- hexagonal Nb2AuAl3 (space group P63/mmc, No. 194), (10-10) slab: r²SCAN work function Φ 4.18 eV
- orthorhombic Fe3NiP2 (space group Pmc21, No. 26), (010) slab: PET-MAD, on structures that it relaxed and DFT didn't (remark: on (010), next to Fe and Ni) activation energy for H2O* dissociation (ML potential energies and geometries) 0.56 eV, transition-state energy for H2O dissociation (MLIP energies and geometries) -0.20 eV, co-adsorption energy of neighbouring H2O fragments from a machine-learning interatomic potential at its own optimised geometries -1.14 eV